At the r²SCAN level, Ca substituting for Al at the (10-14) twin boundary in corundum Al2O3 (substituting on the most compressed Al site, charge -1, one solute atom per 0.67 nm²) (remark: not checked against measurements; no finite-size charge correction; the two grains differ in potential) shows a segregation energy from substitutional solution in the Al2O3 bulk (negative when the solute is bound) of 0.50 eV.